Computed values

Calculations on the gas-phase dissociation HfCp(OMe) → Hf(OMe) + Cp with PBE0-D3(BJ)//ωB97X-D3(BJ) (remark: not checked against measurements) yield a bond dissociation energy at 0 K of 4.29 eV.

Calculations on the gas-phase dissociation HfCp2F2 → HfCp2F + F with PBE0-D3(BJ)//ωB97X-D3(BJ) (remark: not checked against measurements) yield a bond dissociation energy at 0 K of 6.07 eV.

Calculations on CoO(OH) → CoO + OH (gas phase) with PBE0-D3(BJ)//ωB97X-D3(BJ) (remark: not checked against measurements) yield a bond dissociation energy at 0 K of 3.92 eV.

Calculations on TeCl(NH₂) → TeCl + NH₂ (gas phase) with r²SCAN-D4//ωB97X-D3(BJ) (remark: not checked against measurements) yield a bond dissociation energy at 0 K of 2.23 eV.